methylated amorphous SiO2 with 2.8 Si-CH3/nm² and 1.4 OH/nm² (model of SiOCH), reaction [C2H3O2]* + Ru(chd)(CO)3 → [C2H3O2]Ru(chd)(CO)2* + CO (Ru(chd)(CO)3 = tricarbonyl(1,3-cyclohexadiene)ruthenium) at a full inhibitor layer of acetic acid (bound by AcOH + OH* → C2H3O2* + H2O; 0.7 per nm²), 1.45 nm² periodic slab, gas held at 10 Pa; transition-state theory on HSE06-D3(BJ)//r2SCAN+rVV10 (remark: not checked against measurements; an unconfirmed saddle; one patch of a glass that a learned potential made; the slab may have a lower form; with estimated vibrations); lg(k/s⁻¹) for the reaction starting from the adsorbed state, 250 °C -4.3
1 ML H(fcc)/Ru(0001), reaction HfCl4 → HfCl3* + Cl*, 1.01 nm² supercell; optB88-vdW//r2SCAN+rVV10 (remark: r2SCAN+rVV10 missed its lab check on barriers); activation energy from the adsorbed state 1.12 eV; apparent activation energy relative to the separated reactants 0.58 eV
Si(100)-(2×1), with one Cl on each dimer atom, etch step (*O)2(*SiCl)SiCl + HCl(g) → (*O)2SiCl2 + *SiHCl (HCl breaking the Si-Si dimer bond; O inserted in two of its back bonds), 1.18 nm² cell; transition-state theory on rev-vdW-DF2//r2SCAN+rVV10 (remark: r2SCAN+rVV10 missed its lab check on barriers); log10 of the rate in s⁻¹ at which a free site reacts over the barrier with the gas at 1 Torr, 25 °C -23.3; log10 of the rate in s⁻¹ at which a free site reacts over the barrier with the gas at 1 Torr, 250 °C -12.1; log10 of the rate in s⁻¹ at which a free site reacts over the barrier with the gas at 1 Torr, 600 °C -6.0; log10(k/s⁻¹) from the adsorbed state at 25 °C -16.3
low-density non-crystalline InGaZnO4 (mass density 4.75 g/cm³), O atom (neighbours Zn at 1.90 Å (which has 4 O), Zn at 1.95 Å (4 O), In at 2.08 Å (5 O), Zn at 2.15 Å (3 O); 3.63 Å from the defect) at an O vacancy holding one H (charge +1; as H on metal; the missing O was bonded to 2 In and 1 Ga; nearest metals Ga at 1.9 Å, In at 2.4 Å, In at 2.9 Å, Zn at 3.3 Å and Zn at 4.0 Å); r²SCAN (remark: such values missed their lab check; a learned potential made the glass; the sign means little, as η is near 1); NQCC C_Q for ¹⁷O -2.33 MHz; electric field gradient asymmetry parameter 0.98
CH2NH2/Mo(321) adsorption system; rev-vdW-DF2 (remark: this method missed its lab check); formation energy taking CH4(g), NH3(g) and H2(g) as reference states -0.26 eV
CO2 on the (001) face of fluorinated monoclinic HfO2 with 7.6 bridging F/nm², molecularly adsorbed at 0.95 per nm²; rev-vdW-DF2//r2SCAN+rVV10 (remark: not checked against measurements; one of several forms of this termination; the surface is metastable, as it has a lower form); adsorption energy (negative if bound) -0.45 eV
F impurity at an interstitial site in the Σ75 asymmetric GB of fcc Cu, θ = 52.2°, (3 -4 0)/(2 -11 10), 62 sites prescreened with a machine-learned potential, this one at rank 45 from the most stable, 1.04 solute atoms per square nanometre; GGA-PBEsol (remark: not checked against measurements; the solute changed the boundary's structure); solute segregation energy with respect to the most stable solute site in bulk Cu (negative for attraction) -0.33 eV
Ti(CH3)Cl* decomposition to Ti(CH3)* + Cl* on the Si termination of C49-TiSi2(021) in the a < c < b cell setting; harmonic transition-state theory on rev-vdW-DF2 (remark: this method missed its lab check on barriers); lg(k_fwd/s⁻¹) at 200 °C 4.4; lg(k_fwd/s⁻¹) at 300 °C 5.9; lg(k_fwd/s⁻¹) at 400 °C 7.0; log10 of the reverse rate coefficient in s⁻¹ per surface site at 300 °C, for unit coverages of the reacting species 8.7
NH2/NH-terminated amorphous Si3N4 (4.3 NH2/nm², 4.3 NH/nm²), reaction WF6 → WF5* + F* (opening one of the surface's Si-N bonds), 1.16 nm² supercell; r2SCAN+rVV10 (remark: this method missed its lab check on barriers; a higher saddle may lie on the way; an unconfirmed saddle; its edge-sharing tetrahedra may be unusually reactive; one patch of a glass that a learned potential made; the adsorbed molecule has a nearly broken bond; the slab has a lower form); activation energy from the adsorbed state 0.83 eV
adsorbed HI on bare W(110), coverage 0.88 per nm², reacted: split into I (on W) and H (on W), 1 I-H bond opened; RPBE (remark: the same calculation in r2SCAN+rVV10 missed its lab check; other products may be lower); reactive adsorption energy from the gas (negative if exothermic) -2.65 eV
the aqueous oxidation of the Si-Si bond of Si(SiH3)2(OH)-SiH3 (a cluster model of silicon) by H2O2, 2 further explicit waters, etchant at 1 mol/L, multistep oxidation; r2SCAN-D4/SMD//B3LYP-D4 (remark: this method missed its lab check); Gibbs energy of activation at 25 °C taken as the largest increase from the reactants or any preceding minimum 74.2 kJ/mol; log10 of the Eyring rate constant per bond (s⁻¹) at 25 °C and 1 M etchant -0.2
gaseous WOF4(OMe2), name: (dimethyl ether)tetrafluorooxotungsten; ωB97M-V without VV10//ωB97X-D3(BJ); permanent dipole moment (PDM) 4.85 D